A sheet of YInCl2 (R3m) (3 layers) was studied in PBE+D3(BJ) (remark: doubtful), where its work function equals 4.6 eV.

Within GGA-PBEsol, a chlorine-on-selenium substitution ($\mathrm{Cl_{Se}}$) (next to 1 Hf and 2 Ta) in a sheet of HfTaSe$_{4}$ (6.25% Cl doping) is found to have a work function of 4.9 eV.

Within GGA-PBEsol, the (001) surface plane of TaW$_{2}$ (Fmmm) (6.7 Å slab) is found to have a work function of 4.9 eV.

Within r²SCAN, the (010) surface plane of TiWSi$_{4}$ (Amm2) (6.7 Å slab) is found to have a work function of 4.7 eV.

A freestanding sheet of NbWS$_{4}$ (Pm) (1L) was studied in PBE+D3(BJ), where its work function equals 5.9 eV.

Within GGA-PBE, the (010) surface plane of PtPdSi$_{2}$ (Pmc2$_{1}$) (18.2 Å slab) is found to have a work function of 4.8 eV.

When the (110) surface of Pd (Fm-3m) is measured, the work function is 5.2 eV (single crystal, (110) face, photoemission). The (110) surface plane of Pd (5.5 Å slab) was studied in GGA-PBEsol, where its work function equals 5.1 eV.

The (10$\bar{1}$0) surface plane of HfZrC$_{2}$ (R$\bar{3}$m) (4.7 Å slab) was studied in GGA-PBE, where its work function equals 3.5 eV.

The (100) surface plane of FeB-type HfSi (10.2 Å slab) was studied in rVV10, where its work function equals 3.2 eV.

Experimentally, WN (phase not stated) has a work function of 5 eV (capacitor top electrode material). Within GGA-PBE, the (10$\bar{1}$0) surface plane of WN (P6$_{3}$mc) (10.1 Å slab) is found to have a work function of 4.8 eV.

A (110)-oriented film of PdSn$_{4}$ (≈8 Å thick, Sn → Al substitution at the outermost Sn sites) was studied in GGA-PBEsol, where its work function equals 4.4 eV.

The (10-10) surface of Hf2InC MAX phase (P63/mmc) (14.4 Å film) was studied in GGA-PBE, where its work function equals 3.7 eV.

A freestanding sheet of SnZnSe$_{2}$ (R3m) (4L) was studied in rev-vdW-DF2 (remark: doubtful), where its work function equals 6.3 eV.

Within HSE, a sheet of CuO (remark: doubtful: this k-mesh is coarse for a metal) is found to have a work function of 4.9 eV.

A (110) film of InSb (about 9 Å thick, with N for the outermost Sb) was studied in GGA-PBE, where its work function equals 4.6 eV.

The (110) surface plane of Sc$_{2}$ZnPb (P4/mmm) (7.4 Å slab) was studied in LDA, where its work function equals 4.2 eV.

A freestanding sheet of Sn$_{3}$H (F-terminated in place of the outermost H) was studied in HSE, where its work function equals 7.4 eV.

The (001) surface plane of LaMnSi$_{2}$ (Cmcm) (10.0 Å slab) was studied in GGA-PBEsol, where its work function equals 3.7 eV.

Within GGA-PBEsol, the (010) surface of TiNbO4 (Cmmm) (6.8 Å film) is found to have a work function of 4.2 eV.

The (11$\bar{2}$0) surface plane of AgAl (R$\bar{3}$m) (8.8 Å slab) was studied in PBE+D3(BJ), where its work function equals 4.4 eV.

Within GGA-PBEsol, the (010) surface plane of PdSeS (Pca2$_{1}$) (17.1 Å slab) is found to have a work function of 4.4 eV.

Within GGA-PBE, the (100) surface of HfSiO (P4/nmm) (8.2 Å film) is found to have a work function of 4.4 eV.

Within r²SCAN, a (010) film of FeB (about 7 Å thick) (remark: doubtful) is found to have a work function of 4.8 eV.

Within LDA, the (0001) surface plane of Zr$_{3}$N$_{2}$ (R$\bar{3}$c) (10.5 Å slab) is found to have a work function of 4.8 eV.

The (11-20) surface of InGaTe2 (R-3m) (8.5 Å film) was studied in GGA-PBE, where its work function equals 4.4 eV.

The (010) surface plane of MnP-type PtGe (5.5 Å slab) was studied in GGA-PBEsol, where its work function equals 4.8 eV.

Within GGA-PBE, the (10$\bar{1}$0) surface plane of LiAg (P6$_{3}$/mmc) (7.6 Å slab) is found to have a work function of 3.4 eV.

The (100) surface of Co2HfSi2 (I4/mmm) (7.4 Å film) was studied in GGA-PBE, where its work function equals 4.6 eV.

The (100) surface plane of Ti$_{4}$CN (I$\bar{4}$m2) (4.2 Å slab) was studied in LDA, where its work function equals 3.7 eV.

Within GGA-PBEsol, the (100) surface plane of ThAgPO (P4/nmm) (5.9 Å slab) is found to have a work function of 3.6 eV.

Within r²SCAN, the (100) surface of Sr4PdPb (Pmn21) (5.3 Å film) is found to have a work function of 2.2 eV.

Within GGA-PBEsol, the (010) surface plane of Ta$_{3}$Mo$_{2}$ (Fmmm) (4.6 Å slab) is found to have a work function of 4.7 eV.